At the transition-state theory on optB88-vdW//r2SCAN+rVV10 (no better than guessing on published processes) level, the initial uptake of HfCl4 after the inhibitor bis(dimethylamino)dimethylsilane (100 Pa; a full layer wherever it stays) on adsorbate-free Cu(111) paired with hydroxylated monoclinic-phase ZrO2(-111) bearing 4.5 bridging OH per square nanometre (gas-phase precursor at a pressure of 10 Pa) (remark: r2SCAN+rVV10 missed its lab check on sticking probabilities; first steps on ideal surfaces, not a film's selectivity; the limits are for a further step that takes 1 s or no time; this approach missed its lab check on selectivity; uptake on ZrO2 is rough) shows a lower limit of log10 of the uptake rate on Cu(111) over that on ZrO2 (150 °C) of 25.0, a lower limit of log10 of the uptake rate on Cu(111) over that on ZrO2 (250 °C) of 18.0, a upper limit of log10 of the uptake rate on Cu(111) over that on ZrO2 (150 °C) of 33.1 and a upper limit of log10 of the uptake rate on Cu(111) over that on ZrO2 (250 °C) of 27.6.